A Ga atom (bonded to 4 O; 3.00 Å from the defect) at an O vacancy (charge +2; the missing O was bonded to 3 Ga; nearest metals Ga at 1.9 Å, Ga at 2.2 Å, Ga at 2.3 Å, Ga at 3.0 Å and Ga at 3.5 Å) in amorphous Ga-Zn oxide (Ga:Zn = 5:1) was studied in LAK on r2SCAN geometries (remark: such values missed their lab check; a learned potential made the glass), where its ⁷¹Ga quadrupolar coupling constant C_Q equals -17.6 MHz.